When Mo1 O4 Tl2 (#5) is calculated with r²SCAN+rVV10, the net magnetic moment is 0.00 μB/atom.